With r2SCAN and HSE06, we obtain for Ba2Cu2US5 in C2/m, no. 12 an ionic permittivity of 7.37.
Calculations on thiospinel Lu$_{2}$FeS$_{4}$ with r2SCAN and HSE06 yield an ionic permittivity of 8.17 and a highest polar longitudinal frequency of 349 cm-1.